DFT results

MACE-MPA-0 (machine-learned potential) gives orthorhombic Co3Ni3Pt2 (Pmmn) (2/2 superlattice) a cell volume per atom of 12.3 Å³/atom. MACE-MPA-0+D3(BJ) (machine-learned potential) predicts that BaSr2TeSeS (P1) (1 + 1 superlattice) has a cell volume per atom of 33.2 Å³/atom.